In the lab, SrMoO3 (Pm-3m) shows a formation enthalpy of -306 kcal/mol (298 K). SrMoO3 (strontium molybdate(IV)) (Ibam, No. 72) was studied in r2SCAN+U, where its E_f equals -2.64 eV per atom.
Within r2SCAN+U, SrCa3Cu2O6 (Cm, No. 8) is found to have an E_f of -2.44 eV per atom.